First-principles data

Task: estimate the HSE06 on r²SCAN geometries result for an O atom (bonded to 1 In and 2 Ga; 3.19 Å from the defect) at interstitial H (charge -1; as H on metal; nearest metals Zn at 1.7 Å, In at 2.2 Å, In at 2.2 Å, Ga at 2.9 Å and In at 3.3 Å) in low-density amorphous structure of InGaZnO4 at 4.75 grams per cubic centimetre (remark: such values missed their lab check; a learned potential made the glass; usually not the lowest form at this charge; includes a lasting rearrangement of the glass).
Answer: quadrupole coupling C_Q of ¹⁷O 3.83 MHz

Q: What does r²SCAN give for an O atom (bonded to 2 Ga and 1 Zn at 1.83 to 1.98 Å) in amorphous oxide with a metal composition of In:Ga:Zn = 1:3:2 (melt-quench model no. 2, without defects) (remark: such values missed their lab check; a learned potential made the glass)?
A: The quadrupole coupling C_Q of ¹⁷O is 3.91 MHz and the field-gradient asymmetry η is 0.16.